First-principles data

- Sr<sub>2</sub>IrCd (Cm, monoclinic), +2.25% biaxial strain in (001), no Poisson relaxation: r2SCAN DOS near E<sub>F</sub> (about ±0.2 eV) 0.686 states/eV per atom, mean Fermi speed 4.241 10⁵ m/s, energy relative to the unstrained structure 12.37 meV atom⁻¹, ⟨σ<sub>∥</sub>⟩ (tension positive) 2.328 GPa
- Cu<sub>2</sub>SnSb<sub>2</sub> (R-3m, rhombohedral): r2SCAN formation energy from the elements 0.17 eV/atom
- Ti2Sn3S7Se3 (P3m1), +0.75% uniaxial strain along [11-20]: HSE06+D3(BJ) (remark: doubtful) computed band gap 0.70 eV
- WTaS2Se2 (P-6m2): HSE06+D3(BJ) stiffness matrix element C33 92.93 GPa, stiffness matrix element C44 22.37 GPa, Poisson's ratio (Voigt–Reuss–Hill average) 0.233
- Y<sub>2</sub>TeSeF<sub>2</sub> (C2/m, monoclinic): PBEsol formation energy from the elements -2.70 eV/atom
- AlB<sub>3</sub>N<sub>4</sub> (P-43m, cubic), uniaxially strained by -3% along [111]: LDA energy relative to the unstrained structure 14.29 meV atom⁻¹, uniaxial stress (tension positive) -22.10 GPa
- MgTiN<sub>2</sub> (Pmmn, orthorhombic): PBEsol lowest Γ-point phonon frequency excluding acoustic modes (imaginary reported as negative) -178.5 cm^-1
- ZnTl2 (I4/mcm), on the lattice of ZnIn2: WC DOS near E<sub>F</sub> (about ±0.2 eV) 0.371 states/eV per atom
- La<sub>2</sub>CrCoO<sub>6</sub> (R-3, rhombohedral): r2SCAN (remark: doubtful: the run may have ended in a false, metastable or unconverged electronic or spin state) net spin moment 0.67 μ_B/atom
- Ru<sub>2</sub>Rh<sub>4</sub>In<sub>5</sub>Ga (I4mm, tetragonal), uniaxially strained by +1% along [110]: SCAN+rVV10 DOS near E<sub>F</sub> (about ±0.4 eV) 0.378 states/eV per atom
- Ti2MoNi (P4/mmm): EAM (force field) (remark: without LO-TO splitting) highest Γ-point phonon frequency 256 cm^-1
- RbKAgP (P21/m): PBEsol+D3 formation energy from the elements -0.31 eV/atom
- GeSiO<sub>4</sub> (I4<sub>1</sub>md, tetragonal), uniaxially strained by +1% along [110]: r2SCAN volume 8.6 Å³ per atom
- YPdP (F-43m, cubic): PET-MAD-S 1.6+D3(BJ) (machine-learned potential) shear modulus (VRH average) 27.79 GPa, VRH Young's modulus 78.49 GPa, stiffness matrix element C11 174.0 GPa, stiffness matrix element C12 135.7 GPa, stiffness matrix element C44 35.68 GPa, Poisson's ratio (Voigt–Reuss–Hill average) 0.412
- In<sub>3</sub>Te<sub>4</sub> (R-3m, rhombohedral), uniaxially strained by +0.75% along [1-100]: r2SCAN+D3(BJ) average Poisson strain -0.249 %
- Ti<sub>2</sub>VSi<sub>2</sub> (P4/mbm, tetragonal), uniaxially strained by -1% along [110]: MACE-MPA-0 (machine-learned potential) energy relative to the unstrained structure 1.068 meV atom⁻¹, uniaxial stress (tension positive) -2.343 GPa
- Al<sub>2</sub>AsSb (P3m1, trigonal): LDA stiffness matrix element C13 30.45 GPa, stiffness matrix element C33 135.1 GPa, stiffness matrix element C44 28.50 GPa, Poisson's ratio (Voigt–Reuss–Hill average) 0.264, empirically estimated Vickers hardness 5.352 GPa, polycrystalline P-wave velocity 5.182 km/s
- Ta2HfB6 (P6/mmm): PBEsol formation energy from the elements -0.84 eV/atom
- MgZn<sub>3</sub>S<sub>3</sub>Se (R3m, rhombohedral): SOGGA volume 20.6 Å³ per atom
- AgAlSiS<sub>4</sub> (I-4, tetragonal), +1% biaxial strain in (001), no Poisson relaxation: r2SCAN energy relative to the unstrained structure 1.201 meV atom⁻¹, ⟨σ<sub>∥</sub>⟩ (tension positive) 0.852 GPa
- CoMo3 (Immm), +1% uniaxial strain along [001]: HISS DOS near E<sub>F</sub> (about ±0.2 eV) 0.482 states/eV per atom, DOS spin polarization near E<sub>F</sub> 0.32 %, largest atomic spin magnetic moment 2.095 μB
- Y2HfNbSi2 (P-4m2): r2SCAN formation energy from the elements -0.70 eV/atom
- ZrMoS4 (Pmmn), +1.2% uniaxial strain along [100]: LDA DOS near E<sub>F</sub> (about ±0.4 eV) 0.608 states/eV per atom
- Sc<sub>3</sub>Al (I4/mmm, tetragonal), with the lattice vectors of Sc<sub>3</sub>Ga: LDA DOS near E<sub>F</sub> (about ±0.2 eV) 1.178 states/eV per atom, mean Fermi speed 2.111 10⁵ m/s
- BaGa<sub>2</sub>Te<sub>4</sub> (P4/nbm, tetragonal): r2SCAN (remark: without LO-TO splitting) highest Γ-point phonon frequency 234 cm^-1
- Rb<sub>2</sub>LiRhF<sub>6</sub> (Fm-3m, cubic): B1WC lowest Γ-point phonon frequency excluding acoustic modes (imaginary reported as negative) 99.32 cm^-1
- SnGe<sub>3</sub>O<sub>8</sub> (Cmmm, orthorhombic): PET-OMAD-S (machine-learned potential) (remark: without LO-TO splitting) highest Γ-point phonon frequency 796 cm^-1
- SrCa<sub>3</sub>N<sub>4</sub>H<sub>2</sub> (P1, triclinic): HSE06 DOS near E<sub>F</sub> (about ±0.4 eV) 0.182 states/eV per atom, energy of mixing ΔE<sub>mix</sub> (reference states: Sr<sub>2</sub>N<sub>2</sub>H and Ca<sub>2</sub>N<sub>2</sub>H, both in space group C2/c) 5.784 meV atom⁻¹
- VCrB2 (Amm2), at 5 GPa: PBEsol (remark: without LO-TO splitting) highest Γ-point phonon frequency 835 cm^-1
- CdZn<sub>3</sub>S<sub>3</sub>Se (R3m, rhombohedral), with the lattice vectors of MgZn<sub>3</sub>S<sub>3</sub>Se: r2SCAN+D3(BJ)-ATM computed direct band gap 1.875 eV
- NaHg2GaS4 (I-42m), on the lattice of AgHg2GaS4: r2SCAN lowest Γ-point phonon frequency excluding acoustic modes (imaginary reported as negative) 21.44 cm^-1
- Zr<sub>2</sub>Co<sub>2</sub>Ni (Immm, orthorhombic): AM05 DOS near E<sub>F</sub> (about ±0.2 eV) 1.173 states/eV per atom